With SevenNet-l3i5 (machine-learned potential), we obtain for cubic AgRh2Ge (space group Pm-3m, No. 221) a max. Γ phonon freq. (computed cell) of 265.7 1/cm and a ΔE vs. Fm-3m order of -24.30 meV per atom. With CHGNet 0.3.0 (machine-learned potential), we obtain for Sr2RuMnO6 (space group P4/mcc) a max. Γ phonon freq. (computed cell) of 570.7 1/cm and a ΔE vs. I4/m order of 19.45 meV per atom. Calculations on orthorhombic InAu2Fe (space group Pmmm, No. 47) with DFT-PBEsol yield a max. Γ phonon freq. (computed cell) of 177.9 1/cm, a ν (Hill average) of 0.373, an aggregate compressional wave velocity VP of 3.681 km/s, a transverse sound velocity vt of the polycrystalline aggregate of 1.658 km/s and a θD^el of 218.4 K. Calculations on tetragonal Ga3U (space group P4/mmm, No. 123) with MACE-MPA-0 (machine-learned potential) (remark: not the ground state) yield a max. Γ phonon freq. (computed cell) of 172.4 1/cm.